With vdW-DF2, we obtain for AlMe2Cl adsorbed on bare WC(0001), ending in W (coverage 1.14 per nm², intact) (remark: the same calculation in r2SCAN+rVV10 missed its lab check; at best metastable, as a reacted form is lower in r2SCAN+rVV10) an adsorption energy with respect to 1/2 (AlMe2Cl)2(g) of -0.67 eV.
Calculations on a gain peak (mostly the antisymmetric Si-H stretch of SiH3 bonded to O) in the infrared difference spectrum (after less before, reacting groups only, field normal to the surface, 20 cm-1 line width) of the step O-H* + SiH3(NSi2H6) → O-SiH3* + disilazane on hydroxylated α-Al2O3(0001), with 15.3 bridging OH per nm² (1.4 nm² cell) with r²SCAN+rVV10 (remark: not checked against measurements; the product may have lower forms) yield a height-matched single-line IR intensity gained per simulation cell of 1.4 km/mol.
With transition-state theory on optB88-vdW//r²SCAN+rVV10, we obtain for the reaction Mo(cht)(CO)3 → Mo(cht)(CO)2* + CO (Mo(cht)(CO)3 = tricarbonyl(cycloheptatriene)molybdenum) at a full inhibitor layer of (dimethylamino)trimethylsilane (bound by SiMe3(NMe2) + H* → SiC3H9* + C2H7N; 2.8 per nm²), less one molecule per cell, on a-SiO₂ with an OH site density of 4.1 sites/nm² (1.45 nm² cell, gas at 10 Pa) (remark: not checked against measurements; from a constrained structure, not a true saddle; one patch of a glass that a learned potential made; the slab has a lower form; with estimated vibrations) an Arrhenius parameter E_a for the rate constant from the adsorbed state at 250 °C of 2.00 eV, a log10 k_fwd (k_fwd in s⁻¹, adsorbed reactant) at 250 °C of -6.5, a lg(k_rev/s⁻¹), T = 250 °C of 6.8 and a log10 of the reactive sticking coefficient at 250 °C of -15.9.
With LAK on r²SCAN geometries, we obtain for an In atom (neighbours O at 2.08, 2.14, 2.16 and 2.39 Å; nearest metal Zn at 3.24 Å; 2.04 Å from the defect) with the most spin in its sphere at an O vacancy (charge +1; the missing O was bonded to 1 In, 1 Ga and 1 Zn; nearest metals In at 2.0 Å, Ga at 2.1 Å, Zn at 2.2 Å, Ga at 3.3 Å and Ga at 3.7 Å) in amorphous phase of In-Ga-Zn-O with 1:4:1 cation stoichiometry (remark: a learned potential made the glass; this form is never the stable one in HSE06) an integrated s spin density within the atom's PAW sphere of 0.141 electrons, a p contribution to the atom's net spin in its projector augmented-wave (PAW) sphere of 0.076 electrons and a net spin of d character in the atom's projector augmented-wave sphere of 0.003 electrons.